DFT results

compound, symmetry, case, theory, lowest optical phonon at the zone centre (negative if imaginary) [cm⁻¹]
orthorhombic Ag₃AuLa₂, Pmm2, pressure: 1 GPa, r2SCAN, 52.24